Computed values

| Formula | Symmetry | System | Functional | Result |
|---|---|---|---|---|
| Cu3AgIn5 | I-4m2 | +3% shear strain between [001] and [100] | BEEF-vdW | electronic density of states near the Fermi level (within about 0.2 eV) 0.326 states/eV per atom |
| YZr2Au3 | P4/mmm | - | optB88-vdW | electronic density of states near the Fermi level (within about 0.2 eV) 1.106 states/eV per atom |
| Cd3Sn2Se2Te3 | C2/m | (001) biaxial strain, ε = +1.5% | HSE06 | electronic density of states near the Fermi level (within about 0.2 eV) 0.032 states/eV per atom; E_strain 2.735 meV per atom; mean in-plane normal stress in the tension-positive convention 1.008 GPa |
| RhAl5Ir3 | Imm2 | on the lattice of RhCo5Ir3 | r2SCAN | electronic density of states near the Fermi level (within about 0.2 eV) 0.347 states/eV per atom |